DFT results

crystal & space group & case & theory & remark & aluminum-27 nuclear quadrupole coupling eQV_zz/h [MHz] & spin density integrated over the atom's Voronoi cell [electrons] \\
\hline
w-AlN & - & germanium–magnesium complex (Ge$_{\mathrm{Al}}$–Mg$_{\mathrm{Al}}$), charge -1, spin 1/2, about C1 symmetry, nucleus: Al with 4 N at 1.83 to 1.91 Å, 3.21 Å from the atom with the most spin & r2SCAN on HSE06 geometries & this charge is never the stable one & -4.61 & 0.010 \\
alpha-Al$_2$O$_3$ & - & calcium–fluorine complex (Ca$_{\mathrm{Al}}$–F$_{\mathrm{O}}$), charge +1, spin 1/2, about C1 symmetry, nucleus: Al with 6 O at 1.80 to 2.17 Å, 2.17 Å from the atom with the most spin & r2SCAN on HSE06 geometries & - & -6.67 & -0.005 \\
h-BN & P6$_3$/mmc & aluminum–beryllium complex (Al$_{\mathrm{B}}$–Be$_{\mathrm{B}}$), at the measured lattice, charge +1, spin 1, about C1 symmetry, nucleus: Al with 4 N at 1.77 to 2.01 Å, part of the defect, 1.79 Å from the atom with the most spin & r2SCAN on HSE06 geometries & - & 8.64 & 0.003 \\